We ran scalar-relativistic r2SCAN on an isolated pair of neutral Sb and La atoms (lowest electronic state found, the interaction energy over the bare nuclei's repulsion) (remark: not checked against measurements; r2SCAN's free La atom has a configuration that isn't the lowest in CCSD(T)) and found that its screening function (2 Å apart) is 0.000262, its screening function (2.2 Å apart) is 2.42e-05, its screening function (2.4 Å apart) is -0.000113 and its screening function (2.6 Å apart) is -0.000176.
We ran scalar-relativistic r2SCAN on the Mg–Co pair (neutral atoms, isolated) (lowest electronic state found, interaction energy divided by the bare nuclear Coulomb repulsion) (remark: not checked against measurements) and found that its screening function (0.45 Å apart) is 0.0845, its screening function (0.5 Å apart) is 0.0688, its screening function (0.6 Å apart) is 0.0475 and its screening function (0.7 Å apart) is 0.0340.
When the Ru–Ba pair (neutral atoms, isolated) (lowest electronic state found, interaction energy divided by the bare nuclear Coulomb repulsion) is calculated with scalar-relativistic r2SCAN (remark: not checked against measurements), the screening function (0.8 Å apart) is 0.0150, the screening function (0.9 Å apart) is 0.0107, the screening function (1 Å apart) is 0.00744, the screening function (1.1 Å apart) is 0.00509, the screening function (1.2 Å apart) is 0.00343 and the screening function (1.3 Å apart) is 0.00227.
We ran scalar-relativistic r2SCAN on the O–Kr pair (neutral atoms, isolated) (lowest electronic state found, interaction energy divided by the bare nuclear Coulomb repulsion) (remark: not checked against measurements) and found that its screening function (0.45 Å apart) is 0.0896, its screening function (0.5 Å apart) is 0.0739, its screening function (0.6 Å apart) is 0.0517, its screening function (0.7 Å apart) is 0.0362, its screening function (0.8 Å apart) is 0.0245 and its screening function (0.9 Å apart) is 0.0160.
When the Li–Xe pair (neutral atoms, isolated) (lowest electronic state found, interaction energy divided by the bare nuclear Coulomb repulsion) is calculated with scalar-relativistic r2SCAN (remark: not checked against measurements), the screening function (1.4 Å apart) is 0.00772, the screening function (1.5 Å apart) is 0.00594, the screening function (1.6 Å apart) is 0.00452, the screening function (1.8 Å apart) is 0.00257, the screening function (2 Å apart) is 0.00144 and the screening function (2.2 Å apart) is 0.000815.
When an isolated pair of neutral C and Cr atoms (lowest electronic state found, the interaction energy over the bare nuclei's repulsion) is calculated with scalar-relativistic r2SCAN (remark: not checked against measurements), the screening function (0.35 Å apart) is 0.147, the screening function (0.4 Å apart) is 0.121, the screening function (0.45 Å apart) is 0.100, the screening function (0.5 Å apart) is 0.0828, the screening function (0.6 Å apart) is 0.0539 and the screening function (0.7 Å apart) is 0.0342.
We ran scalar-relativistic r2SCAN on the Cd–Hg pair (neutral atoms, isolated) (lowest electronic state found, interaction energy divided by the bare nuclear Coulomb repulsion) (remark: not checked against measurements) and found that its screening function (1.5 Å apart) is 0.00111, its screening function (1.6 Å apart) is 0.000782, its screening function (1.8 Å apart) is 0.000382, its screening function (2 Å apart) is 0.000182, its screening function (2.2 Å apart) is 8.42e-05 and its screening function (2.4 Å apart) is 3.61e-05.
When the Ga–Tl pair (neutral atoms, isolated) (lowest electronic state found, interaction energy divided by the bare nuclear Coulomb repulsion) is calculated with scalar-relativistic r2SCAN (remark: not checked against measurements), the screening function (0.35 Å apart) is 0.0843, the screening function (0.4 Å apart) is 0.0662, the screening function (0.45 Å apart) is 0.0527, the screening function (0.5 Å apart) is 0.0419, the screening function (0.6 Å apart) is 0.0265 and the screening function (0.7 Å apart) is 0.0174.
When the Ni–Nb pair (neutral atoms, isolated) (lowest electronic state found, interaction energy divided by the bare nuclear Coulomb repulsion) is calculated with scalar-relativistic r2SCAN (remark: not checked against measurements), the screening function (1.2 Å apart) is 0.00267, the screening function (1.3 Å apart) is 0.00166, the screening function (1.4 Å apart) is 0.000973, the screening function (1.5 Å apart) is 0.000520, the screening function (1.6 Å apart) is 0.000215 and the screening function (1.8 Å apart) is -0.000128.
We ran scalar-relativistic r2SCAN on the C–Os pair (neutral atoms, isolated) (lowest electronic state found, interaction energy divided by the bare nuclear Coulomb repulsion) (remark: not checked against measurements) and found that its screening function (0.2 Å apart) is 0.219, its screening function (0.25 Å apart) is 0.168, its screening function (0.3 Å apart) is 0.131, its screening function (0.35 Å apart) is 0.103, its screening function (0.4 Å apart) is 0.0816 and its screening function (0.45 Å apart) is 0.0652.
We ran scalar-relativistic r2SCAN on the Sr–Te pair (neutral atoms, isolated) (lowest electronic state found, interaction energy divided by the bare nuclear Coulomb repulsion) (remark: not checked against measurements) and found that its screening function (0.7 Å apart) is 0.0245, its screening function (0.8 Å apart) is 0.0169, its screening function (0.9 Å apart) is 0.0120, its screening function (1 Å apart) is 0.00879, its screening function (1.1 Å apart) is 0.00658 and its screening function (1.2 Å apart) is 0.00497.
We ran scalar-relativistic r2SCAN on the K–Re pair (neutral atoms, isolated) (lowest electronic state found, interaction energy divided by the bare nuclear Coulomb repulsion) (remark: not checked against measurements; lacks spin-orbit coupling, which matters here) and found that its screening function (1 Å apart) is 0.00693, its screening function (1.1 Å apart) is 0.00489, its screening function (1.2 Å apart) is 0.00349, its screening function (1.3 Å apart) is 0.00252, its screening function (1.4 Å apart) is 0.00180 and its screening function (1.5 Å apart) is 0.00128.
We ran scalar-relativistic r2SCAN on the Mg–Rb pair (neutral atoms, isolated) (lowest electronic state found, interaction energy divided by the bare nuclear Coulomb repulsion) (remark: not checked against measurements) and found that its screening function (1.8 Å apart) is 0.00212, its screening function (2 Å apart) is 0.00145, its screening function (2.2 Å apart) is 0.00103, its screening function (2.4 Å apart) is 0.000740, its screening function (2.6 Å apart) is 0.000537 and its screening function (2.8 Å apart) is 0.000349.
We ran scalar-relativistic r2SCAN on an isolated pair of neutral Si and Kr atoms (lowest electronic state found, the interaction energy over the bare nuclei's repulsion) (remark: not checked against measurements) and found that its screening function (0.5 Å apart) is 0.0720, its screening function (0.6 Å apart) is 0.0490, its screening function (0.7 Å apart) is 0.0341, its screening function (0.8 Å apart) is 0.0250, its screening function (0.9 Å apart) is 0.0190 and its screening function (1 Å apart) is 0.0146.
When the H–Si pair (neutral atoms, isolated) (lowest electronic state found, interaction energy divided by the bare nuclear Coulomb repulsion) is calculated with scalar-relativistic r2SCAN (remark: not checked against measurements), the screening function (0.25 Å apart) is 0.290, the screening function (0.3 Å apart) is 0.243, the screening function (0.35 Å apart) is 0.209, the screening function (0.4 Å apart) is 0.182, the screening function (0.45 Å apart) is 0.160 and the screening function (0.5 Å apart) is 0.140.
We ran scalar-relativistic r2SCAN on an isolated pair of neutral K and Os atoms (lowest electronic state found, the interaction energy over the bare nuclei's repulsion) (remark: not checked against measurements; lacks spin-orbit coupling, which matters here) and found that its screening function (1 Å apart) is 0.00675, its screening function (1.1 Å apart) is 0.00469, its screening function (1.2 Å apart) is 0.00328, its screening function (1.3 Å apart) is 0.00229, its screening function (1.4 Å apart) is 0.00158 and its screening function (1.5 Å apart) is 0.00105.